Simulation summary

(110)-oriented NbW4 surface (space group C2/m, No. 12), film 4.2 angstroms in thickness by r2SCAN meta-GGA => vacuum work function 4.48 eV
(11-20)-oriented BaLaPd2Sb2 surface (space group P-3m1, No. 164), film 4.6 angstroms in thickness by WC => vacuum work function 3.91 eV
V2Te3, Te-site Bi (Bi_Te) (site 1 of 3) in a sheet, 5.56% Bi substitution by r2SCAN meta-GGA (remark: doubtful) => vacuum work function 4.63 eV
(0001)-oriented ScAl2Si2 surface (space group P-3m1, No. 164), film 18.5 angstroms in thickness by r2SCAN meta-GGA => vacuum work function 4.16 eV
(100)-oriented NdRh2B2C surface (space group I4/mmm, No. 139), film 3.8 angstroms in thickness by r2SCAN meta-GGA => vacuum work function 3.78 eV
(10-10)-oriented Y3CuAl3Si2 surface (space group P-62m, No. 189), film 17.8 angstroms in thickness by HISS => vacuum work function 2.89 eV
Mg3RhCu2In3, film, in (10-10) orientation,, ca. 13 Å thick, in the ordered crystal's own setting, outermost In sites occupied by Cd by vdW-DF3-opt2 => vacuum work function 4.23 eV
CaSn2 (space group R-3m), (11-20) surface, 6.6 Å film by DFT-LDA => vacuum work function 3.59 eV